Computed values

1. LaIrPd [Imma]: PET-MAD-S 1.6 (machine-learned potential) (remark: without LO-TO splitting) ω$_{max}$(Γ) 209 cm-1
2. Ge$_6$Se$_5$Te [C2/m]: PET-MAD-S 1.6 (machine-learned potential) (remark: without LO-TO splitting) ω$_{max}$(Γ) 210 cm-1
3. Pb$_3$ZnS$_4$ [Pmm2]: PET-OMat-S (machine-learned potential) (remark: without LO-TO splitting) ω$_{max}$(Γ) 281 cm-1
4. Pd$_2$Ga [I4/mcm]: HSE (remark: without LO-TO splitting) ω$_{max}$(Γ) 272 cm-1
5. Sc$_4$Bi$_3$S [Cmmm]: SevenNet-l3i5 (machine-learned potential) (remark: without LO-TO splitting) ω$_{max}$(Γ) 353 cm-1
6. Zr2PtNi3In2 [P-4m2]: GGA-PBEsol (remark: without LO-TO splitting) ω$_{max}$(Γ) 206 cm-1
7. Pr2ZnSi [P4/mmm]: SevenNet-0 (machine-learned potential) (remark: without LO-TO splitting) ω$_{max}$(Γ) 168 cm-1
8. Ta6MoW4Ni [Imm2]: MACE-MPA-0 (machine-learned potential) (remark: without LO-TO splitting) ω$_{max}$(Γ) 204 cm-1
9. Sn$_6$Te$_5$Se [C2/m]: GGA-PBEsol (remark: without LO-TO splitting) ω$_{max}$(Γ) 126 cm-1
10. Pb$_2$W$_2$N$_5$ [C2/m]: PET-OMAD-S (machine-learned potential) (remark: without LO-TO splitting) ω$_{max}$(Γ) 917 cm-1
11. Cd3PbSe4 [Pm-3m]: PET-MAD-S 1.6 (machine-learned potential) (remark: without LO-TO splitting) ω$_{max}$(Γ) 137 cm-1
12. Au$_5$FCl$_4$ [I4/mmm]: SevenNet-l3i5+D3(BJ) (machine-learned potential) (remark: without LO-TO splitting) ω$_{max}$(Γ) 328 cm-1